Computed values

MS0 gives Ge3Te4 (R-3m) (remark: doubtful) a DOS within ~0.2 eV of EF of 0.518 states/eV per atom. HSE06 gives IrGeTe4 (P2/m) a DOS within ~0.2 eV of EF of 0.307 states/eV per atom. N12 gives WNi₈ (No. 139) (-1.2% axial strain in the [100] direction) a DOS within ~0.2 eV of EF of 1.112 states/eV per atom, a strain energy per atom of 1.331 meV/atom and a uniaxial stress (tension positive) of -3.264 GPa. AM05 predicts that SrMgAg5 (I-4m2) (-0.5% biaxial strain in the (001) plane) has a DOS within ~0.2 eV of EF of 0.395 states/eV per atom. r2SCAN gives MnFe (No. 65) (remark: doubtful: it relaxed to a cell whose proportions differ from the given one's by over 8%) a DOS within ~0.2 eV of EF of 0.666 states/eV per atom, a degree of spin polarisation around EF of -10.36 %, an arithmetic mean of the Voigt and Reuss shear moduli of 56.50 GPa, a VRH-averaged elastic modulus E of 143.5 GPa, a largest local spin magnetic moment μ_spin of 3.534 μB and a νH of 0.270. PBEsol gives Ag₃Al₅ (No. 8) a DOS within ~0.2 eV of EF of 0.258 states/eV per atom. HSE06 gives ordered Nb₂In₀.₅Al₀.₅C (No. 187) (keeping the V₄InAlC₂ lattice) a DOS within ~0.2 eV of EF of 0.280 states/eV per atom. HSE06 gives aluminium antimonide (No. 63) a DOS within ~0.2 eV of EF of 0.326 states/eV per atom and a Fermi velocity averaged over the Fermi surface of 8.354 10⁵ m/s.